DFT results

According to PBEsol, zinc blende Si0.5Sn0.5 (+1.5% biaxial strain in the (111) plane, other dimensions held) (remark: without LO-TO splitting) has a highest zone-center phonon frequency of 337 cm⁻¹.

According to SevenNet-0 (machine-learned potential), Ti2Ta3Hf3 (space group Immm) (remark: without LO-TO splitting) has a highest zone-center phonon frequency of 172 cm⁻¹.

At the HSE06+D3(BJ) level, PoSe2 (space group C2/m) (remark: without LO-TO splitting) shows a highest zone-center phonon frequency of 217 cm⁻¹.

According to MACE-MPA-0 (machine-learned potential), Pb4ZnS4Te (space group I4/m) (remark: without LO-TO splitting) has a highest zone-center phonon frequency of 226 cm⁻¹.

At the LDA level, B2PN (space group Amm2) (remark: without LO-TO splitting) shows a highest zone-center phonon frequency of 1278 cm⁻¹.

At the PET-MAD-S 1.6 (machine-learned potential) level, B4NP2Sb (space group Pmm2) (remark: without LO-TO splitting) shows a highest zone-center phonon frequency of 890 cm⁻¹.

According to r2SCAN, Pd2AlPb3 (space group Fmm2) (remark: without LO-TO splitting) has a highest zone-center phonon frequency of 167 cm⁻¹.

According to PBEsol, B6As (space group R-3m) (remark: without LO-TO splitting) has a highest zone-center phonon frequency of 1018 cm⁻¹.